La at the Σ5 (210)/[001] symmetric tilt GB in body-centred cubic Mo, substitutional at the most open Mo site, one solute per 0.89 nm² by DFT-r2SCAN (remark: this method missed its lab check) => ΔE_seg (bulk Mo substitutional reference, negative = exothermic segregation) -2.04 eV
Rh [Fm-3m], randomly placed Cu atoms on Rh sites, concentration of 5.8 per 100 host sites by DFT-PBEsol => mass per unit volume 12.5 g/cm^3, ΔV/V_0 vs. the defect-free crystal with equal site count (uncertainty ≥ 0.5 percentage points) -0.7 %
clean GaAs(110) surface, etch step *GaCl2 + HCl(g) → *GaCl2-Cl + H (on 1 As), where Cl is shared with Ga (HCl splitting its H-Cl bond; once the site has reacted with 2 HCl), in-plane cell area of 1.35 nm² by HSE06-D3(BJ)//r2SCAN+rVV10 (remark: its k-points omit Γ, so the gap may be too wide) => calculated thin-slab energy gap before the reaction step, taking surface states into account 2.03 eV, highest occupied orbital energy of the initial slab on the absolute vacuum scale -6.01 eV, lowest unoccupied level of the slab relative to the vacuum level before reaction -3.98 eV, calculated bandgap of the thin slab with surface states in the adsorbed-product configuration 2.07 eV
reaction Ru(dmbd)(CO)3* → Ru(dmbd)(CO)2* + CO* on Ru(10-15) precovered with 5.9 NH per nm², 1.69 nm² cell, dmbd: 2,3-dimethylbutadiene by RPBE//rev-vdW-DF2 (remark: the barrier may be far too high, as the path may not begin at the reactant's lowest pose; the layer rearranges into a higher form than its reference, and a lower one may exist; the search may have missed a lower arrangement of the layer; the barrier may be far too high, as the top wasn't joined to the reactant; no saddle, as the path falls straight to the products) => energy of the highest point on the proposed path relative to the gas-phase reactant -0.14 eV
hexagonal La2O3 [P-3m1], point defect Zn_La, charge -2, spin 1/2, about Cs symmetry, nucleus: La with 7 O at 2.38 to 2.74 Å, 5.51 Å from the atom with the most spin, mean of 2 alike by DD-PBE0 on HSE06 geometries (remark: this charge is never the stable one) => ∫(ρ↑ − ρ↓) dV over the atom's Voronoi cell 0.004 electrons
amorphous GaZnO_x (Ga/Zn = 5/1), Ga atom (bonded to 5 O at 1.81 to 2.13 Å), defect-free, melt-quenched sample 4 by LAK on r2SCAN geometries (remark: such values missed their lab check; a learned potential made the glass) => ⁷¹Ga quadrupole coupling C_Q (eQV_zz/h) 20.2 MHz
oxygen-vacancy–hydrogen complex near the interface of an amorphous HfO2 film on amorphous InGaZnO4, d_int = 0.8 Å (in a-InGaZnO4, from interface #1) by TASK (remark: one site in one model; shallow levels aren't counted; the passivant doesn't stay bonded at the defect; includes a wider rearrangement of the stack) => q(E_F = E_VBM), a-InGaZnO4 3 e, equilibrium charge state at E_F = E_C in a-InGaZnO4 1 e
monoclinic HfO2 [P21/c], W on Hf's site next to Y on Hf's site, charge -1, spin 1, about C1 symmetry, nucleus: O with 2 Hf at 2.04 to 2.10 Å and 1 W at 2.07 Å, 2.07 Å from the atom with the most spin by DFT-HSE06 => net p-electron spin within the atom's projector augmented-wave sphere 0.022 electrons
a-InGaZnO (In:Ga:Zn = 3:1:1), O atom (bonded to 2 In and 2 Zn; 3.05 Å from the defect) at interstitial H (charge +1; as a hydroxyl; nearest metals In at 2.4 Å, Zn at 2.5 Å, Zn at 2.6 Å, In at 2.6 Å and In at 2.6 Å) by LAK on r2SCAN geometries (remark: such values missed their lab check; a learned potential made the glass; the sign means little, as η is near 1) => electric quadrupole coupling constant C_Q of the O-17 nucleus 1.94 MHz
SiIN(CH3)2(a) → N(CH3)2(a) + SiI(a), Ti5Si3(0001), Si/Ti termination by RPBE//rev-vdW-DF2 (remark: not checked against measurements; the program warned about an electronic state) => surface reaction energy ΔE, each adsorbate in its own cell 0.37 eV
polar orthorhombic (Pca21) Hf0.25Zr0.75O2 with Ba on 3.12% of the cation sites and compensating vacancies on 1.56% of the O sites, stress-free, one quasi-random Zr24Hf7BaO63 cell, uniform polarization reversal with oxygen crossing the cation planes, through Pbcm by r2SCAN+rVV10 (remark: this method missed its lab check; real films switch at far lower fields) => intrinsic E_c from the steepest slope of the path (forward) 14.9 MV/cm, intrinsic E_c from the steepest slope of the path (backward) 15.3 MV/cm
O vacancy in the vicinity of the a-SiO2/a-ZrO2 interface, d_int = 1.2 Å (in a-ZrO2, from interface #1) by TASK (remark: one site in one model; shallow levels aren't counted; the defect moves or rebonds away from this site; a lower structure may be missing) => q(E_F = E_VBM), a-ZrO2 2 e, equilibrium charge state at E_F = E_C in a-ZrO2 0.00 e